Calculated properties

wurtzite-stannite MgCu2SiSe4, tungsten replacing silicon, substitution level 1/4 | DFT-HSE06 | theoretical maximum bandgap in the neighbourhood of the Fermi energy 1.576 eV | theoretical HOMO-LUMO energy gap ΔEHL 1.576 eV | total spin moment per cell 2 μ_B | max. atomic spin moment ms 1.469 μ_B
zirconium titanate (ZrTiO4) in P4/nbm | DFT-r2SCAN | D_calc 5.320 g/cm^3 | mean nearest-neighbour distance 1.923 angstrom | unit-cell edge length a 5.094 angstrom | c 4.886 angstrom | mean Zr–neighbor distance (8 nearest neighbors) 2.202 angstrom; vs measured: ZrTiO4 (orthorhombic, Pbcn): density 5.15 g/cm³ (theoretical density from unit cell)
CoAlSi in P21/m, neutral Si-on-Co antisite, 36-atom cell | r2SCAN+rVV10 | electronic DOS in a window of about ±0.4 eV centered on the Fermi energy 0.395 states/eV per atom
stannite-type Cu2HgSiTe4, titanium replacing mercury, substitution level 1/4 | PBEsol+DMFT | largest local d moment surviving at long times in the paramagnet 2.000 μ_B | instantaneous d-shell moment (maximum over sites) 2.244 μ_B
HgGa4P4Se in R3m, (11-20) surface, 5.8 Å film | PET-OMat-S (machine-learned potential) | surface energy per unit area 0.58 J/m²
CaLa2Zn in Immm | DFT-HSE06 | electronic DOS in a window of about ±0.2 eV centered on the Fermi energy 0.701 states/eV per atom | average electron speed at the Fermi level 4.185 10⁵ m/s
Sc2Rh4ZnSn in R-3m, (10-10) surface plane, slab thickness = 6.4 Å | DFT-PBEsol | work function 4.01 eV
Cd4HgZnS6 in P3m1, neutral S vacancy (site 2 of 6), 36-atom cell, from the pure elements | r2SCAN+D3(BJ)-ATM | defect formation enthalpy ΔHf 3.50 eV